Simulation summary

- Cs2Mg2BrCl2I3 [Pm, No. 6]: LDA (remark: doubtful: it includes the strain energy of another functional's geometry) mixing enthalpy with respect to Pm Cs2Mg2Br3I3 and Pm Cs2Mg2Cl3I3 -2.959 meV/atom
- tetragonal HfO2, substitutional fluorine on the oxygen site (F_{O}), 12.5% F substitution: TPSS calculated largest gap near E_F 4.385 eV, calculated energy gap between occupied and unoccupied states 0.000 eV; vs lab value: undoped HfO2 (phase not stated): band gap 6.0 eV
- In2GaAs3 [Imm2], Ge substituting for As (next to 2 Ga and 2 In), 1 in 15: r2SCAN lattice constant a 4.202 Å, b-axis lattice constant 12.61 Å, unit-cell parameter c 5.999 Å, ⟨d⟩ from the doped site to its 4 NNs 2.535 Å, atomic volume change ΔΩ/Ω_0 0.077 %
- SnGa4Se7 [Pc], neutral Sn-on-Se antisite (site 6 of 7), 24-atom cell, from the pure elements: PET-OMAD-S (machine-learned potential) defect formation enthalpy ΔH_f 1.86 eV